First-principles data

Formula; Case; Theory; Remark; Result
Ta at the Σ5 (210)[001] symmetric tilt grain boundary in bcc Mo; one solute atom per 0.89 nm²; DFT-r2SCAN; only its sign was checked against measurements; "ΔW_sep per solute atom (Rice-Wang), as-cleaved solute site, negative for embrittlement 0.16 eV; segregation-induced change in ideal work of fracture per unit area, solute staying at its as-cleaved site 0.03 J/m2"
Cl at the Σ7 (111) twist grain boundary in fcc Cu; one solute atom per 1.16 nm²; DFT-PBEsol; only its sign in r2SCAN was checked against measurements; solute-induced change in the work of separation per solute atom in the Rice-Wang model, lowest-energy site on either fracture surface (negative = embrittling) -3.02 eV